a polar o-phase (Pca21) HfO2 (100) film with 3 layers of metal ions and vacuum on both sides (polar axis along c, clean surfaces) was studied in r2SCAN+rVV10 (remark: this method missed its lab check; it may have no barrier to the lower form; only metastable), where its cation layer 1–2 spacing change vs. bulk (layer 1 at surface, avg. of both sides) equals -2.6 %.
Within r2SCAN+rVV10, a polar o-phase (Pca21) ZrO2 (001) film with 3 layers of metal ions and vacuum on both sides (polar c axis, F⁻ adsorption on the positive face and F-for-O substitution on the negative face, 1 of each per 27 Å² surface cell) (remark: not checked against measurements) is found to have a (d_1,2 − d_bulk)/d_bulk for cation planes numbered from the +P face of -4.8 % and a (d_2,3 − d_bulk)/d_bulk for cation planes numbered from the +P face of -2.0 %.
Within r2SCAN+rVV10, a freestanding Hf0.5Zr0.5O2 membrane with (111) faces and 5 cation layers, derived from the monoclinic P21/c polymorph (Hf planes alternating with Zr planes, H2O coverage: 4 per 49 Å² cell on each face) (remark: not checked against measurements; sensitive to the arrangement of H) is found to have a (d_1,2 − d_bulk)/d_bulk for cation planes numbered from the face with higher E_vac of 0.2 %, a (d_2,3 − d_bulk)/d_bulk for cation planes numbered from the face with higher E_vac of 0.2 %, a (d_3,4 − d_bulk)/d_bulk for cation planes numbered from the face with higher E_vac of 0.2 % and a (d_4,5 − d_bulk)/d_bulk for cation planes numbered from the face with higher E_vac of 0.3 %.
brookite TiO2(010) (Pbca, free-standing slab, 4 cation layers) (Miller indices referred to a 9.2 × 5.4 × 5.1 Å cell, clean surface) was studied in r2SCAN+rVV10 (remark: this method missed its lab check), where its cation layer 1–2 spacing change vs. bulk (layer 1 at surface, avg. of both sides) equals -1.1 % and its cation layer 2–3 spacing change vs. bulk (layer 1 at surface, avg. of both sides) equals 0.1 %.